amorphous InGaZnO4 quenched at 270 K/ps, Ga atom (bonded to 5 O; 3.82 Å from the defect) at interstitial H (charge -1; as H on metal; nearest metals Zn at 1.6 Å, In at 1.8 Å, Zn at 3.0 Å, Ga at 3.2 Å and In at 3.3 Å) by r²SCAN (remark: such values missed their lab check; a learned potential made the glass; usually not the lowest form at this charge; includes a lasting rearrangement of the glass) -> C_Q (e²qQ/h) of ⁷¹Ga -14.4 MHz, asymmetry η_Q of the quadrupole coupling tensor 0.61